Ti(0001) at a terrace loading of 3.4 I/nm², etch step *TiI2 + *I → TiI3(g) (the Ti is an adatom, and takes I from the terrace), 1.19 nm² cell by r2SCAN+rVV10 (remark: r2SCAN+rVV10's magnetism here may be an artefact; the saddle may be that of another motion) => titanium-iodine distance in the transition-state geometry, for the bond that forms 2.90 angstrom, r‡(Ti-I), shorter of two cleaved bonds 4.05 angstrom, r‡(Ti-I), longer of two cleaved bonds 4.05 angstrom, lower bound on the imaginary frequency of the transition state 20 cm⁻¹